{"formula": "Al(CH3COCHCOCH3)(CH₃) on the Al-terminated (10-11) facet of Ni₂Al₃", "case": "acac: acetylacetonate", "xc": "rev-vdW-DF2", "shortest Al(adsorbate)–Al(surface) bond length [angstrom]": 2.73, "shortest adsorbate-to-substrate O–Al bond distance [angstrom]": 1.87, "shortest adsorbate-to-substrate C–Al bond distance [angstrom]": 2.14, "intramolecular Al–C bond length of the adsorbed species [angstrom]": 1.96, "longest carbon-carbon bond length in the adsorbate [angstrom]": 1.52, "d_max(Al-O) within the adsorbate [angstrom]": 1.92}